Calculated properties

Q: What does DFT-r2SCAN give for AlFe7 in P4/mmm, #123?
A: The magnetic moment is 2.30 μB per atom.

Q: What does r2SCAN+D4 give for chalcopyrite CdSiAs2?
A: The magnetic moment is 0.00 μB per atom.

Q: What does r2SCAN+rVV10 give for Al5Li in P6/mmm, #191?
A: The magnetic moment is 0.00 μB per atom.

Q: What does DFT-r2SCAN give for CrSrF4 in I4/mcm, #140 (remark: the magnetic order is undecided)?
A: The magnetic moment is 0.67 μB per atom.

Q: What does r2SCAN+rVV10 give for CoFe6Ge in R-3m, #166?
A: The magnetic moment is 2.19 μB per atom.

Task: estimate the r2SCAN+U result for scheelite WCaO4.
Answer: magnetic moment 0.00 μB per atom

Task: estimate the r2SCANh result for glaserite-type Ru2NaRb3O8.
Answer: magnetic moment 0.00 μB per atom

Task: estimate the r2SCAN+U+rVV10 result for wolframite-type WMnO4.
Answer: magnetic moment 0.00 μB per atom